DFT (r2SCAN) run on orthorhombic manganese aluminum germanide (Pnma) finished: d ln μ/d ln V of the magnetic moment μ = 1.48, inverse volume compressibility = 71.0 GPa
DFT (r2SCAN) run on trigonal BiTiNbO6 (P-31c) finished: in-plane (ab) hole effective mass = 0.55 m_0, hole effective mass along [001] = 0.62 m_0